rhombohedral PtZn2Cu4 in R3m, no. 160 / HSE06 / N(E) within ~0.2 eV of E_F: 0.281 states/eV per atom
orthorhombic Ti3V2Cr3 in Immm, no. 71 / PBEsol / N(E) within ~0.2 eV of E_F: 1.440 states/eV per atom
tetragonal BaYMn4P4 in P4/mmm, no. 123, at 3 GPa / HSE06 / N(E) within ~0.2 eV of E_F: 0.280 states/eV per atom / spin polarization near the Fermi level: -30.60 % / max. atomic spin moment m_s: 4.129 μ_B
Nb2Mo5 in C2/m, +3% biaxial strain in the (001) plane, other dimensions held / PBEsol / N(E) within ~0.2 eV of E_F: 0.542 states/eV per atom / total energy per atom referenced to zero strain: 48.76 meV per atom / average in-plane stress (σ_xx + σ_yy)/2 (tensile > 0): 15.33 GPa